According to BEEF-vdW, Se substituting for Te (site 3 of 3) in Mo2V2S5Te3 (Cm) (1 in 6) has a DOS near EF (about ±0.4 eV) of 0.565 states/eV per atom. At the r²SCAN+SOC level, substitutional Ag on the Cu site in Ca2AuCu intermetallic (P4/mmm, #123) (1/8 substitution) shows a DOS near EF (about ±0.4 eV) of 0.589 states/eV per atom. At the r²SCAN+D3(BJ)-ATM level, scandium hafnium nitride (ScHf4N5) (C2/m, #12) shows a DOS near EF (about ±0.4 eV) of 0.255 states/eV per atom. According to r²SCAN+rVV10, a neutral Y-on-La antisite in La2Y2O (P4/mmm) (30-atom cell) has a DOS near EF (about ±0.4 eV) of 0.946 states/eV per atom. At the DFT (r2SCAN) level, Ta substituting for In in InTe (Fm-3m) (1 in 16) shows a DOS near EF (about ±0.4 eV) of 0.417 states/eV per atom. At the r²SCAN+SOC level, TiCo2Pt intermetallic (P4/mmm, #123) (remark: doubtful: a missing or small moment may come from starting with too little spin, or none) shows a DOS near EF (about ±0.4 eV) of 0.806 states/eV per atom. At the r²SCAN+D3(BJ) level, Ta4TiNb4 intermetallic (Fmmm, #69) shows a DOS near EF (about ±0.4 eV) of 1.367 states/eV per atom and an alloy formation enthalpy from the Fmmm parent compounds Ta5Nb4 and Ti5Nb4 of 10.78 meV per atom. At the hybrid DFT (HSE06) level, substitutional Co on the Pd site (12-fold site) in lanthanum palladium silicide (La3Pd5Si) (C2/m, #12) (1/20 substitution) shows a DOS near EF (about ±0.4 eV) of 0.398 states/eV per atom, a near-EF spin polarization of -1.20 %, a total spin moment per cell of 1.813 μB and a maximum spin magnetic moment on a single atom of 1.902 μB. According to r²SCAN+D4, a neutral missing Cu atom (4-fold site) in copper zinc oxide (Cu5ZnO8) (F-43m, #216) (28-atom host supercell) has a DOS near EF (about ±0.4 eV) of 0.396 states/eV per atom, a near-EF spin polarization of 80.96 %, a total spin moment per cell of 13 μB and a maximum spin magnetic moment on a single atom of 0.936 μB. According to DFT (r2SCAN), ruthenium cobalt silicide (Ru3Co5Si8) (R3, #146) has a DOS near EF (about ±0.4 eV) of 0.287 states/eV per atom, a near-EF spin polarization of -27.18 % and a maximum spin magnetic moment on a single atom of 0.934 μB. According to DFT (PBEsol), KNi2TeSe (Cmcm, #63) has a DOS near EF (about ±0.4 eV) of 0.872 states/eV per atom and a highest zone-center phonon frequency of the computed cell of 244.9 1/cm. According to optB86b-vdW, calcium rhodium silver nitride (Ca2RhAgN) (P4/mmm, #123) has a DOS near EF (about ±0.4 eV) of 0.388 states/eV per atom.